Computed values

AK13 gives Ca4AsTe2Cl in I4/mmm (remark: doubtful) a hole mass (harmonic mean over directions) of 1.151 m_e.

AM05 gives Rb2Sb2STe3 in P1 a hole mass (harmonic mean over directions) of 1.450 m_e.

r2SCAN predicts that MgCdZnSeS2 in C2 has a hole mass (harmonic mean over directions) of 0.500 m_e, a highest zone-centre vibration of the computed cell of 358.4 cm⁻¹ and an energy of mixing from MgCdZnS3 and MgCdZnSe3 in the Imm2 structure of 1.274 meV/atom.

mTASK gives ZnBaOSe in P3m1 (remark: doubtful) a hole mass (harmonic mean over directions) of 0.458 m_e.

PBEsol predicts that Pb2CaSrTeSeS2 in Pm has a hole mass (harmonic mean over directions) of 0.341 m_e, a shear modulus (Hill average) of 27.16 GPa, a Young's modulus (Hill average) of 68.68 GPa, a highest zone-centre vibration of the computed cell of 212.5 cm⁻¹, an energy of mixing from SrCaPb2TeS3 and SrCaPb2TeSe3 in the Pm structure of -9.945 meV/atom and a Poisson's ratio (Hill average) of 0.264.

PBEsol gives Au2K3CsP2 in Pm a hole mass (harmonic mean over directions) of 2.400 m_e, a shear modulus (Hill average) of 8.69 GPa, a Young's modulus (Hill average) of 23.11 GPa, a Poisson's ratio (Hill average) of 0.330 and a longitudinal speed of sound in a polycrystal of 2.607 km/s.

r2SCAN predicts that ordered Li3Sb0.5As0.5 in P4/nmm (m/n superlattice, m = 2, n = 2) has a hole mass (harmonic mean over directions) of 0.339 m_e.

mTASK predicts that InKRb2I3Br in Pm (remark: doubtful) has a hole mass (harmonic mean over directions) of 2.183 m_e.

optB88-vdW gives SnCdPb2Te4 in R3m a hole mass (harmonic mean over directions) of 0.310 m_e.

r2SCAN gives ZnCu2SiS2Te2 in Fmm2 a hole mass (harmonic mean over directions) of 0.443 m_e.

r2SCAN gives Cs2Ag2HfSe4 in C222 a hole mass (harmonic mean over directions) of 0.815 m_e.

SG4 predicts that PdPbF6 in R-3 has a hole mass (harmonic mean over directions) of 2.507 m_e.

TASK gives GaAlIn2S4 in C2 (remark: doubtful) a hole mass (harmonic mean over directions) of 0.270 m_e.

EV93 gives ScYLi2SeS3 in Pm a hole mass (harmonic mean over directions) of 0.865 m_e.

PBEsol predicts that Mg3Zn2Se5 in R-3m has a hole mass (harmonic mean over directions) of 0.552 m_e, a shear modulus (Hill average) of 38.05 GPa, a Young's modulus (Hill average) of 96.83 GPa, an elastic constant C11 of 123.8 GPa and an elastic constant C12 of 48.15 GPa.

LDA gives Sb2OSe2 in C2/m (remark: doubtful) a hole mass (harmonic mean over directions) of 0.559 m_e.

r²SCAN+rVV10 predicts that In4PbP4Se in R3m (remark: doubtful) has a hole mass (harmonic mean over directions) of 0.290 m_e.

PBEsol gives Be3CdS3Se in Pmm2 a hole mass (harmonic mean over directions) of 0.484 m_e, a shear modulus (Hill average) of 42.51 GPa, a Young's modulus (Hill average) of 108.7 GPa, a Poisson's ratio (Hill average) of 0.279 and a longitudinal speed of sound in a polycrystal of 6.033 km/s.

TM gives SiCO4 in C2221 a hole mass (harmonic mean over directions) of 1.901 m_e and an energy of mixing from SiO2 and CO2 in the P41212 structure of 8.131 meV/atom.

rVV10 predicts that SrTlFCl2 in P21/m (remark: doubtful) has a hole mass (harmonic mean over directions) of 2.159 m_e.

r²SCAN+D3(BJ) gives CaSc2O4 (calcium scandate) in Fd-3m a hole mass (harmonic mean over directions) of 1.556 m_e.

r2SCAN predicts that Ca3Se2Te in P-3m1 has a hole mass (harmonic mean over directions) of 0.448 m_e.

PBEsol gives RbScO2 in R-3m (remark: doubtful) a hole mass (harmonic mean over directions) of 1.046 m_e.

LDA gives Al6GaSb4As3 in R3m a hole mass (harmonic mean over directions) of 0.173 m_e.